DFT results

r²SCAN+rVV10 gives the etch step (*Si)2(*SiH)SiH + HBr(g) → (*Si)2(*SiH)SiBr + H2(g) (HBr replacing H) on Si(100)-(2×1), with one H on each dimer atom (1.18 nm² cell) a length of the new Si-Br bond in the product of 2.25 Å.

B2GP-PLYP-D3(BJ)//ωB97X-D3(BJ) gives the gas-phase dissociative electron attachment e⁻ + AlMe(OH2) → Al(OH2) + CH3⁻ (remark: not checked against measurements; a structure keeps a stray imaginary mode) a thermochemical threshold energy at 0 K of 2.98 eV.

DFT (PBEsol) predicts that F-doped Σ11 (332)[1-10] symmetric tilt grain boundary in bcc Mo (solute concentration at the boundary of 1 atom/0.93 nm²) (remark: the same calculation in r2SCAN missed its lab check) has a segregation energy from a substitutional site in bulk Mo (negative if bound) (most stable site) of -2.29 eV.

r2SCAN meta-GGA gives Al (Fm-3m) (under a constant hydrostatic tension of 2 GPa, in tension along [111], other stresses relaxed, stress and strain counted from the hydrostatic state) (remark: not checked against measurements; approximate; only a few wavevectors were tested) a true stress at the first instability (by a soft phonon) of 9.94 GPa and an engineering tensile strain at the first instability of 16.4 %.

LAK on r²SCAN geometries predicts that an O atom (bonded to 1 In and 3 Zn; to 3 Zn without the defect; 3.25 Å from the defect) at interstitial H (charge -1; as a hydroxyl; nearest metals Zn at 2.4 Å, Ga at 2.6 Å, In at 2.6 Å, In at 2.7 Å and Ga at 2.9 Å) in underdense amorphous InGaZnO4 of density 5.24 g/cm³ (remark: such values missed their lab check; a learned potential made the glass; metals trap two of the electrons, and in HSE06 such forms are almost never as stable as charge +1) has a quadrupole coupling C_Q of ¹⁷O of 1.11 MHz.

CCSD(T)//ωB97X-D3(BJ) gives the gas-phase silylation reaction Zn(C2H5)2 + SiH2Cl2 → Zn(SiHCl2)(C2H5) + C2H6 (remark: not checked against measurements) a reaction enthalpy at 298 K of -40.2 kJ/mol.

LAK on r²SCAN geometries predicts that an In atom (bonded to 5 O at 2.03 to 2.31 Å) in amorphous oxide with a metal composition of In:Ga:Zn = 2:1:1 (pristine structure from quench run 1) (remark: such values missed their lab check, which had only other elements; a learned potential made the glass) has a quadrupole coupling C_Q of ¹¹⁵In of -117 MHz.

RPBE ΔSCF on r²SCAN+rVV10 geometries predicts that a Mo atom (bonded to 6 C, and to 2 Ir of the surface) of intact adsorbed Mo(CO)6 on bare Ir(111) (coverage 0.98 per nm²) (remark: not checked against measurements; at best metastable, as a reacted form is lower; less sure for a transition metal in a compound) has a core-level Mo 3d5/2 binding-energy shift (relative to Mo bonded to 6 C in gaseous hexacarbonylmolybdenum, after adding the adsorbate-free surface's work function) of -1.66 eV.

RPBE//rev-vdW-DF2 predicts that the reaction Ru(CH3)* → Ru(CH2)* + H* on Ru(0001) (remark: this method puts whole depositions too far uphill) has a reaction energy (each species adsorbed separately) of 0.22 eV.

r2SCAN meta-GGA gives a C-for-O substitution in hafnon (HfSiO4) (remark: the spin is unsure) a unpaired electrons (charge +6) of 0.0, a unpaired electrons (charge +4) of 0.0, a unpaired electrons (charge 0) of 2, a unpaired electrons (charge -1) of 1, a unpaired electrons (charge -2) of 0.0 and a local moment on the C atom (charge 0, in its PAW sphere) of 0.78 μB.

transition-state theory on r²SCAN+rVV10 gives MoCl5 adsorbed on a full inhibitor layer of HCOOH (bound by HCOOH → CHO2* + ½ H2; 5.6 per nm²) on bare TiN(100) (1.78 nm² cell, gas at 10 Pa) (remark: not checked against measurements; each molecule is taken to wait as the bound ion; the adsorbed precursor is ionized, so this holds only at about one per cell; with estimated vibrations) a log10 of the equilibrium fractional coverage by the intact molecule, ignoring reactions (400 °C) of -2.1.

optB88-vdW//r²SCAN+rVV10 gives the reaction N-H* + HfCl4 → N-HfCl3* + HCl at a full inhibitor layer of benzoic acid (bound by PhCOOH + NH2* → C7H5O2* + NH3; 4.3 per nm²), less one molecule per cell, on a-Si3N4 with 4.3 NH2/nm² and 4.3 NH/nm² (A = 1.16 nm² per cell) (remark: not checked against measurements; its edge-sharing tetrahedra may be unusually reactive; one patch of a glass that a learned potential made; the slab has a lower form) a transition-state energy (relative to the separated reactants) of 0.99 eV, an activation barrier (from the adsorbed state) of 1.75 eV, a shift of the transition-state energy by the inhibitor (inhibited less uninhibited surface, each at its best site) of 2.21 eV, a reaction energy (from the separated reactants to the adsorbed products) of 0.84 eV and a reaction energy (from the separated reactants to the separated products) of 0.45 eV.